Computed values

crystal  functional  remark  thermochemical threshold energy at 0 K [eV]
gas-phase electron-impact dissociative ionization e + SnHBr → SnH⁺ + Br + 2e  B2GP-PLYP-D3(BJ)//ωB97X-D3(BJ)  not checked against measurements  10.60